Calculations on a Ga atom (bonded to 4 O; 3.79 Å from the defect) at interstitial H (charge -1; as H on metal; nearest metals In at 1.8 Å, Ga at 2.3 Å, Ga at 2.5 Å, In at 3.0 Å and In at 3.1 Å) in a-InGaO (In:Ga = 1:2) with r²SCAN (remark: not checked against measurements; a learned potential made the glass; usually not the lowest form at this charge; without the cell's charged background, about 0.2 eV higher per unit of positive charge; with the core hole its sign may differ) yield a Ga 1s binding energy shift in the initial-state approximation, relative to the Ga mean in the pristine film of 0.37 eV and an initial-state Ga 1s core-level shift (CLS) from the same atom's binding energy in the pristine structure of -0.03 eV.

With r2SCAN ΔSCF on r2SCAN+rVV10 geometries, we obtain for a C atom (bonded to 3 H and N; one of 6 alike) of intact adsorbed ZrCp(NMe2)3 on clean (110)-oriented GaAs surface (adsorbed at a surface density of 0.74 × 10¹⁴ per cm²) (remark: not checked against measurements) a C 1s BE shift vs. C bonded to 3 H and N in ZrCp(NMe2)3(g) of -0.19 eV, an initial-state part of the C 1s shift (relative to C bonded to 3 H and N in gaseous ZrCp(NMe2)3) of 1.04 eV and a final-state effect on the C 1s BE shift relative to C bonded to 3 H and N in gaseous ZrCp(NMe2)3 of -1.23 eV.

Calculations on O on As's site next to Si on Al's site in zinc-blende AlAs (F-43m) (charge 0, C3v symmetry, local vibrational mode: the 2nd highest of 8, mostly of atoms other than the defect's O and Si) with r²SCAN (remark: may lie within the host's longitudinal optical band) yield a fraction of the mode's kinetic energy on an Al atom 1.90 Å from the defect's O (largest fraction among 3 such atoms) of 0.26, a KE(Al)/KE(mode) for Al at 1.90 Å from defect O (2nd highest ratio of 3 such atoms) of 0.26 and a mode kinetic energy fraction on Al at 1.90 Å from the defect O atom (3rd highest value among 3 such neighbors) of 0.26.

With HSE06 on r2SCAN geometries, we obtain for a Ga atom (bonded to 4 O; 3.32 Å from the defect) at interstitial H (charge +1; as a hydroxyl; nearest metals Ga at 2.3 Å, Ga at 2.3 Å, Ga at 2.5 Å, Ga at 3.3 Å and Ga at 3.3 Å) in amorphous Ga-Zn oxide (Ga:Zn = 5:1) (remark: such values missed their lab check; a learned potential made the glass) a ⁷¹Ga quadrupolar coupling constant C_Q of 38.1 MHz.